Simulation summary

According to r2SCAN meta-GGA, an O atom (bonded to 1 In and 2 Ga at 1.86 to 2.34 Å) in a-InGaZnO₄ obtained at a quenching rate of 270 K ps⁻¹ (pristine, quenched model 5) (remark: such values missed their lab check; a learned potential made the glass) has a ¹⁷O QCC (C_Q) of 4.62 MHz and a quadrupolar asymmetry of 0.62.